Simulation summary

r2SCAN+rVV10 gives a surface Si atom (bonded to 3 Si, and to I of the adsorbate; 1.9 Å below the adsorbate-free surface's top heavy atom) beside reacted SiH2I2 (split into ClH2ISi (with Cl from the slab, with no bond to the surface) and I (on Si)) on Cl-terminated Si(100)-(2×1) (one Cl per dimer atom) (at a coverage of 0.85/nm²) (remark: other products may be lower) a smallest bonded Si–Si distance of 2.36 Å, a maximum bond distance r_max(Si–Si) of 2.42 Å and a Si–I bond length to the adsorbate of 2.45 Å.